First-principles data

DFT-HSE06 run on GaAl4N5 in I-4, (100) surface, 7.0 Å film finished: computed bandgap = 1.61 eV
r²SCAN+rVV10 run on SrAg4Zn in P-6m2 finished: density of electronic states g(E) within roughly 0.4 eV on either side of the Fermi level = 0.380 states/eV per atom
SCAN+rVV10 run on NiAu2CuSn2 in Immm, (001) surface plane, 12.7 Å thick layer finished: WF = 4.74 eV
r²SCAN-L run on ScCuOS in P4/nmm, (101) surface plane, 13.2 Å thick layer finished: computed minimum direct band gap = 1.624 eV
LAK run on LiAlSi2O6 in C222, Ge-for-Al substitution, substitution level 1/4 finished: net spin magnetisation per cell = 1 μ_B, max. atomic spin moment ms = 0.291 μ_B
TASK run on Y2In3Al3N8 in P-4, neutral missing In atom (site 1 of 2), 32-site supercell finished: net spin magnetisation per cell = 1 μ_B, max. atomic spin moment ms = 0.379 μ_B
DFT-r2SCAN run on InGa2AlSb4 in P-4m2, Zn-for-In substitution, substitution level 1/4 finished: computed widest gap in the density of states around EF = 0.510 eV, computed energy separation between the highest filled and lowest empty states = 0.000 eV
HSEsol run on Ca2MgO3 in Immm finished: computed widest gap in the density of states around EF = 5.725 eV, computed energy separation between the highest filled and lowest empty states = 5.725 eV